Computed values

PET-MAD-S 1.6 (machine-learned potential) gives monoclinic Pb₂HgSnSe₄ (P2/m) a Debye temperature derived from elastic moduli of 172.0 K. GGA-PBEsol gives Cu3VSTe3 (R3m) a Debye temperature derived from elastic moduli of 232.3 K. GGA-PBEsol predicts that monoclinic Cs₂OsO₂F₄ (C2/m) has a Debye temperature derived from elastic moduli of 169.9 K. GGA-PBEsol gives monoclinic RhPt₂Pd₈ (C2/m) a Debye temperature derived from elastic moduli of 297.0 K.